Computed values

With r²SCAN, we obtain for NaInSi2O6 pyroxene a ΔE(VB1–VB2) of 0.08 eV.
With r²SCAN+rVV10, we obtain for tetragonal Ra2HfSe4 in #139 a ΔE(VB1–VB2) of 0.00 eV.
With r²SCAN, we obtain for orthorhombic KWSbO6 in #46 a ΔE(VB1–VB2) of 0.02 eV.
Calculations on Pr2MoTe4O14 in P-1 with r²SCAN yield a ΔE(VB1–VB2) of 0.03 eV.
With r²SCAN, we obtain for Na3Ca2TaO6 in C2/m a ΔE(VB1–VB2) of 0.00 eV.
Calculations on rhombohedral K2CeTe3O12 in #166 with r²SCAN yield a ΔE(VB1–VB2) of 0.00 eV.
With r²SCAN, we obtain for tetragonal K3O(NO2) in #108 a ΔE(VB1–VB2) of 0.03 eV.
Calculations on triclinic CdGaAlSe3S in #1 with r²SCAN+rVV10 yield a ΔE(VB1–VB2) of 0.01 eV.
With r²SCAN+rVV10, we obtain for Tl3PaGe2Te6 in C2/m a ΔE(VB1–VB2) of 0.37 eV.
With r²SCAN, we obtain for trigonal BaGe4O9 in #150 a ΔE(VB1–VB2) of 0.00 eV.
Calculations on rhombohedral Na2Sn(BO3)2 in #148 with r²SCAN yield a ΔE(VB1–VB2) of 0.09 eV.
With r²SCAN+rVV10, we obtain for ReO3F in P2/c a ΔE(VB1–VB2) of 0.00 eV.
Calculations on monoclinic AlPSe4 in #15 with r²SCAN+rVV10 yield a ΔE(VB1–VB2) of 0.00 eV.
With r²SCAN, we obtain for monoclinic K2CaCeO4 in #10 a ΔE(VB1–VB2) of 0.29 eV.
Calculations on orthorhombic ordered Cs0.25Rb0.75Br in #65 with r²SCAN+rVV10 yield a ΔE(VB1–VB2) of 0.00 eV.
Calculations on Ag2CuRhCl6 in P1 with r²SCAN+rVV10 yield a ΔE(VB1–VB2) of 0.05 eV.
With r²SCAN+rVV10, we obtain for monoclinic C5H10Br2O2 in #14 a ΔE(VB1–VB2) of 0.00 eV.
Calculations on triclinic K2GeSeS2 in #2 with r²SCAN+rVV10 yield a ΔE(VB1–VB2) of 0.00 eV.
With r²SCAN+rVV10, we obtain for KSrGeCl5 in C2/c a ΔE(VB1–VB2) of 0.00 eV.
Calculations on tetragonal ordered Hg0.5Cd0.5S2C2N2 in #82 with r²SCAN yield a ΔE(VB1–VB2) of 0.02 eV.
Calculations on monoclinic Ag3PS3 in #15 with r²SCAN yield a ΔE(VB1–VB2) of 0.08 eV.
With r²SCAN, we obtain for cubic RaSrCaSeO6 in #216 a ΔE(VB1–VB2) of 0.00 eV.
With r²SCAN, we obtain for rhombohedral Au3SbS3 in #161 a ΔE(VB1–VB2) of 0.44 eV.
With r²SCAN+rVV10, we obtain for rhombohedral Yb2SI2 in #166 a ΔE(VB1–VB2) of 0.00 eV.
Calculations on BeF2 in P6222 with r²SCAN yield a ΔE(VB1–VB2) of 0.00 eV.
With r²SCAN+rVV10, we obtain for C26H22Br2N2O4 in P-1 a ΔE(VB1–VB2) of 0.24 eV.
Calculations on tetragonal Rb2NbOCl5 in #107 with r²SCAN+rVV10 yield a ΔE(VB1–VB2) of 0.00 eV.
With r²SCAN, we obtain for monoclinic K2LiBS3 in #5 a ΔE(VB1–VB2) of 0.10 eV.
Calculations on monoclinic AgCuTiTe3 in #12 with r²SCAN+rVV10 yield a ΔE(VB1–VB2) of 0.00 eV.
With r²SCAN, we obtain for rhombohedral LiZnPO4 in #146 a ΔE(VB1–VB2) of 0.01 eV.
Calculations on Na3H2F in P-3m1 with r²SCAN yield a ΔE(VB1–VB2) of 0.00 eV.
With r²SCAN+rVV10, we obtain for trigonal RhSF in #156 a ΔE(VB1–VB2) of 1.86 eV.